ZrSi2 (Cmcm), P migration by the interstitial mechanism, at rest P takes a site of Si and pushes that atom out by RPBE on rescaled r2SCAN geometries (remark: not checked against measurements; a lower path may have been missed) -> migration barrier for diffusion along [100] (without zero-point energy) 0.94 eV, migration barrier for diffusion along [100] (with zero-point energy from r2SCAN) 0.93 eV